DFT results

| compound | space group | case | method | remark | isotropic ⁶⁹Ga hyperfine coupling a [MHz] | axial ⁶⁹Ga hyperfine coupling b (A∥ = a + 2b) [MHz] |
|---|---|---|---|---|---|---|
| GaN | - | Tc on the Ga site, charge +2, spin 1, about C3v symmetry, nucleus: Ga with 4 N at 1.92 to 2.02 Å, 3.24 Å from the atom with the most spin, mean of 6 alike | DFT-HSE06 | the isotropic part lacks core polarization | 27.2 | 3.09 |
| β-Ga2O3 | C2/m | interstitial C, charge +1, spin 1/2, about C1 symmetry, nucleus: Ga with 6 O at 1.91 to 2.10 Å, 2.76 Å from the atom with the most spin | PBEsol on HSE06 geometries | this charge is never the stable one; the isotropic part lacks core polarization | 141 | 2.68 |
| zinc-blende GaP | F-43m | Ga on P's site, charge +1, spin 3/2, about Td symmetry, nucleus: Ga with 3 P at 2.34 Å and 1 Ga at 2.54 Å, 2.54 Å from the atom with the most spin, mean of 4 alike | r2SCAN on HSE06 geometries | the ground state is unsure; the isotropic part lacks core polarization; in a test radical the isotropic part was over 25% off the all-electron value | 59.1 | 23.0 |